[LDA] Sn₆GeSi₃ (No. 160): computed band-gap energy = 0.00 eV
[LDA] Ca2Hf3ZrIr4 (C222) (remark: doubtful: it includes the strain energy of another functional's geometry): E_form = -0.71 eV/atom
[r2SCAN+D3(BJ)] sodium zirconate (No. 15), lattice fixed to that of Na₂TiO₃: computed band-gap energy = 4.61 eV
[r²SCAN] YbWO₄ (ytterbium tungsten oxide) (No. 65): computed band-gap energy = 0.00 eV
[rVV10] 1T-niobium ditelluride (No. 164), uniaxial strain ∥ [112̄0]: +2.25%, transverse dimensions constant: DOS near EF (about ±0.2 eV) = 0.738 states/eV per atom, ⟨vF⟩ = 3.933 10⁵ m/s, E(ε) − E(0) = 4.026 meV per atom, stress along the uniaxial loading direction (positive for tension) = 2.014 GPa
[r²SCAN] titanium orthosilicate (No. 88): computed lowest direct bandgap = 2.954 eV
[r²SCAN] TaTi₅C₄Si₂ (No. 156): E_form = -0.93 eV/atom
[PBEsol] Zn₃MoO₆ (zinc molybdenum oxide) (No. 146), -2% isotropic strain within the (0001) plane: E(ε) − E(0) = 7.811 meV per atom, average of the two in-plane principal stresses (tension taken as positive) = -6.011 GPa